Computed values

| Compound | Space group | System | Method | Residual resistivity [μΩ cm] | Residual resistivity per defect concentration [μΩ cm per % of sites] |
|---|---|---|---|---|---|
| Rh | Fm-3m, cubic | randomly placed Ti atoms on Rh sites, defect-to-lattice-site ratio 12.0:100, frozen ions, orientationally averaged | r2SCAN + Kubo-Greenwood on PBEsol geometries | 35.7 | 3.0 |
| RuAl | Pm-3m, cubic | randomly placed Nb atoms on Al sites, 12% of Al sites, equivalent to 6.1 per 100 total lattice sites, no thermal vibrations, isotropic average | r2SCAN + Kubo-Greenwood on PBEsol geometries | 28.1 | 4.6 |